Computed values

Task: estimate the DFT (PBEsol) result for rhombohedral HfV$_{2}$C$_{2}$ (space group #166) (remark: without LO-TO splitting).
Answer: top optical phonon 638 cm⁻¹

Q: What does PET-OMAD-S (machine-learned potential) give for Ag4CaSb2 (space group R-3m) (remark: without LO-TO splitting)?
A: The top optical phonon is 170 cm⁻¹.

Task: estimate the BEEF-vdW result for tetragonal ZrGa (space group #123).
Answer: resistivity times mean free path, ρλ (in the basal plane) 7.968 10⁻¹⁶ Ω m² and resistivity times mean free path, ρλ (along c) 15.15 10⁻¹⁶ Ω m²

Q: What does DFT (PBEsol) give for rhombohedral In$_{5}$N$_{4}$P (space group #160) (at 10 GPa)?
A: The lowest optical phonon at the zone centre (negative if imaginary) is 23.40 cm⁻¹.

Q: What does DFT (PBEsol) give for cubic Ta$_{5}$Mo$_{3}$ (space group #229)?
A: The bulk modulus is 232 GPa.

Q: What does DFT (PBEsol) give for triclinic Cd$_{2}$MgZn$_{3}$O$_{6}$ (space group #1)?
A: The energy of formation is -1.50 eV per atom.

Q: What does r2SCAN meta-GGA give for cubic TiNi$_{2}$ (space group #227) (+1.6% uniaxial strain along [001], other dimensions held) (remark: without LO-TO splitting)?
A: The top optical phonon is 400 cm⁻¹.

Task: estimate the DFT (PBEsol) result for orthorhombic PtPd$_{2}$Zn (space group #47).
Answer: energy of formation -0.31 eV per atom

Task: estimate the DFT (PBEsol) result for CaBiAsO6 (space group P312) (+1% biaxial strain in the (11-20) plane, other dimensions held).
Answer: lowest optical phonon at the zone centre (negative if imaginary) 105.7 cm⁻¹, mean electronic relative permittivity 4.396 and long-wavelength refractive index (mean over directions) 2.097

Task: estimate the PET-OMAD-S (machine-learned potential) result for cubic Mo$_{3}$Ir (space group #223).
Answer: volume 15.1 Å³ per atom

Task: estimate the HSE06 hybrid DFT result for CaBi2S4 (space group Cmcm).
Answer: density 5.537 g/cm³, mean distance to the nearest neighbour 2.763 Å, lattice constant a 3.950 Å, lattice constant b 13.15 Å, lattice constant c 13.53 Å and mean distance from the Ca site to its 6 nearest neighbours 2.936 Å

Q: What does PET-OMat-S (machine-learned potential) give for cubic FeGa (space group #221) (remark: without LO-TO splitting)?
A: The top optical phonon is 251 cm⁻¹.

Q: What does rMS-RPBEl give for tetragonal Ti$_{4}$TaCo$_{3}$ (space group #123)?
A: The volume is 14.1 Å³ per atom.

Q: What does r2SCAN meta-GGA give for orthorhombic Rb$_{3}$InI$_{4}$ (space group #65) (remark: without LO-TO splitting)?
A: The top optical phonon is 86 cm⁻¹.

Task: estimate the HISS result for monoclinic Mn$_{6}$SSe$_{2}$Te$_{3}$ (space group #6) (remark: not the ground state).
Answer: volume 28.9 Å³ per atom

Q: What does DFT (PBEsol) give for Ca3PbF8 (space group Pm-3m) (+1.6% biaxial strain in the (001) plane)?
A: The calculated band gap is 4.86 eV.